DFT results

| Compound | Symmetry | System | Functional | Remark | Calculated band gap [eV] |
|---|---|---|---|---|---|
| tetragonal AgPtPd2 | P4/mmm, No. 123 | - | HSE03 | - | 0.00 |
| monoclinic AgSn2Bi3 | Cc, No. 9 | - | HSE06 | - | 0.00 |
| monoclinic NaS | C2/m, No. 12 | - | HSE06 | - | 2.51 |
| trigonal LaCoPoO6 | P312, No. 149 | +4.5% biaxial strain in the (0001) plane, other dimensions held | HISS | - | 3.12 |
| tetragonal Ga2AlP2As | I-4m2, No. 119 | at 3 GPa | HSE06 | - | 2.07 |
| monoclinic HgIn2Se2Te2 | C2, No. 5 | - | evGW0@r2SCAN | - | 1.35 |
| orthorhombic LaRu2B2 | Fddd, No. 70 | - | HISS | - | 0.00 |
| PbAs2O6 | P-31m | - | HSE06@PBE | - | 3.39 |
| Rb2PtF4Cl2 | I4/mmm | on the lattice of Cs2PtF4Cl2 | LDA | - | 1.71 |
| monoclinic CsHF | C2/m, No. 12 | - | LDA | doubtful: it relaxed to a cell whose proportions differ from the given one's by over 8% | 5.64 |
| cubic Sr2RuAlO6 | Fm-3m, No. 225 | +1% biaxial strain in the (001) plane | MS1 | not the ground state | 0.43 |
| rhombohedral MgLa2GeO6 | R-3, No. 148 | +2% uniaxial strain along [11-20] | HSE12+SOC | - | 6.30 |